DFT results

* Cu3Au-type MnPd3: HSE DOS within ~0.2 eV of EF 0.546 states/eV per atom, spin polarization near EF -60.41 %, maximum atom-resolved spin moment 4.469 μ_B; vs lab value: MnPd3 (phase not stated): ordered moment 4 μB (for Mn, neutron diffraction)